First-principles data

Compound & System & Method & Remark & Result \\
\hline
HfO₂/SiO₂ on Si₀.₅Ge₀.₅(001) pseudomorphically strained to Si & Si atom (bonded to 2 O at 1.64 to 1.66 Å, 1 Si at 2.31 Å and 1 Ge at 2.33 Å; bonded to the added O; 0.8 Å into the Si0.5Ge0.5 from the Si0.5Ge0.5/SiO2 interface at the channel's upper face) at a Si dangling bond (backed by one Ge, one O and one Si) with added OH (charge 0; 0.2 Å into the amorphous SiO2 from the Si0.5Ge0.5/SiO2 interface at the channel's upper face) in a stack & r2SCAN ΔSCF on HSE06 geometries & atoms' shifts narrowly missed their lab check; one small model of the interface; the alloy is an ordered stand-in; the frozen core made Si's shifts 12% too large in test molecules & core-level Si 2p binding-energy shift (relative to the mean line inside the Si0.5Ge0.5 without the defect) 1.49 eV \\
Al₀.₂₅Ga₀.₇₅N with Si₃N₄ films on its polar faces & Si atom (bonded to 4 N at 1.70 to 1.78 Å; 3.4 Å from the defect's centre; 3.2 Å into the amorphous Si3N4 from the interface at the N face (000-1) of Al0.25Ga0.75N) at an N vacancy (charge +1; 4.0 Å into the amorphous Si3N4 from the interface at the N face (000-1) of Al0.25Ga0.75N) in a stack & PBEsol ΔSCF on HSE06 geometries & atoms' shifts narrowly missed their lab check; one small model of the interface; the frozen core made Si's shifts 12% too large in test molecules & core-level Si 2p binding-energy shift (relative to the same atom without the defect) 0.94 eV; initial-state part of the Si 2p shift (relative to the same atom without the defect) 1.05 eV; final-state (screening) part of the Si 2p shift (relative to the same atom without the defect) -0.11 eV \\
SiO₂/Si(001) (model 2) & Si atom (bonded to 1 O at 1.68 Å and 3 Si at 2.36 to 2.38 Å; 1.9 Å from the defect's centre; 2.6 Å into the Si from the interface) at a regular Si-Si bond with added Cl (charge 0; spin moment 1 μB; 1.0 Å into the Si from the interface) in a stack & HSE06 ΔSCF & atoms' shifts narrowly missed their lab check; one small model of the interface; the mean of any spin-split line; the named bond stays whole, and another breaks; the frozen core made Si's shifts 12% too large in test molecules & core-level Si 2p binding-energy shift (relative to the mean line inside the Si without the defect) 1.11 eV \\
HfO₂/SiO₂ on Si₀.₇₅Ge₀.₂₅(001) pseudomorphically strained to Si & Si atom (bonded to 1 H at 1.48 Å, 2 Si at 2.32 to 2.33 Å and 1 Ge at 2.38 Å; bonded to the added H; 1.6 Å into the Si0.75Ge0.25 from the Si0.75Ge0.25/SiO2 interface at the channel's upper face) at a Si vacancy with added 2 H (charge -1; spin moment 1 μB; 2.5 Å into the Si0.75Ge0.25 from the Si0.75Ge0.25/SiO2 interface at the channel's upper face) in a stack & HSE06 ΔSCF & atoms' shifts narrowly missed their lab check; one small model of the interface; the alloy is an ordered stand-in; the mean of any spin-split line; the frozen core made Si's shifts 12% too large in test molecules & core-level Si 2p binding-energy shift (relative to the same atom without the defect) -0.34 eV \\
GaN with Si₃N₄ films on its polar faces & Si atom (bonded to 4 N at 1.66 to 1.76 Å; 3.4 Å from the defect's centre; 3.3 Å into the amorphous Si3N4 from the interface at the N face (000-1) of GaN) at an N vacancy (charge -1; 4.0 Å into the amorphous Si3N4 from the interface at the N face (000-1) of GaN) in a stack & r2SCAN ΔSCF on HSE06 geometries & atoms' shifts narrowly missed their lab check; one small model of the interface; a bond of the stack has broken; the frozen core made Si's shifts 12% too large in test molecules & core-level Si 2p binding-energy shift (relative to the mean line inside the amorphous Si3N4 without the defect) -0.97 eV \\
Si₄O₅N₂/Si(001) interface & Si atom (bonded to 1 H at 1.49 Å, 1 O at 1.63 Å and 2 Si at 2.32 to 2.36 Å; bonded to the added H; 1.1 Å into the Si from the interface) at a regular Si-Si bond with added 2 H (charge 0; 1.0 Å into the Si from the interface) in a stack & r2SCAN ΔSCF on HSE06 geometries & atoms' shifts narrowly missed their lab check; one small model of the interface; a bond of the stack has broken; the frozen core made Si's shifts 12% too large in test molecules & core-level Si 2p binding-energy shift (relative to the same atom without the defect) 0.00 eV \\
SiO₂ on the {0001} faces of 4H-SiC (structural model 3) & Si atom (bonded to 2 O at 1.64 to 1.67 Å, 1 C at 1.94 Å and 1 Si at 2.50 Å; 1.4 Å from the defect's centre; 1.3 Å into the amorphous SiO2 from the interface at the C face (000-1) of 4H-SiC) at an O vacancy (charge 0; 1.7 Å into the amorphous SiO2 from the interface at the C face (000-1) of 4H-SiC) in a stack & r2SCAN ΔSCF on HSE06 geometries & atoms' shifts narrowly missed their lab check; one small model of the interface; the frozen core made Si's shifts 12% too large in test molecules; includes this model's interface dipole & core-level Si 2p binding-energy shift (relative to the mean line inside the 4H-SiC without the defect) 1.34 eV \\